| compound | space group | method | remark | highest zone-center phonon frequency [cm-1] |
|---|---|---|---|---|
| EuSn | Cmcm, no. 63 | DFT-r2SCAN | without LO-TO splitting | 153 |